Simulation summary

At the PET-OMat-S (machine-learned potential) level, Mo1 Re2 S4 Te4 W1 in Cm, monoclinic (remark: doubtful: it includes the strain energy of another functional's geometry) shows an energy relative to the composition-weighted average of MoReS₂Te₂ and WReS₂Te₂ in their Cm forms of 2.265 meV per atom.